crystal & symmetry & system & method & remark & result \\
\hline
MoSi$_{2}$ & No. 139 & Al$_\text{Mo}$ center & LAK + defect scattering theory & not checked against measurements; only the initial slope, as a whole at.% may add far less; may not be converged with the cell's size & Tr(Δρ$_{0}$)/(3c) (c → 0) 234 μΩ cm per at.% \\
NiAl & No. 221 & Ti$_\text{Al}$ center & LAK + defect scattering theory & not checked against measurements & residual resistivity increase per at.% of defects, dilute limit 5.87 μΩ cm per at.% \\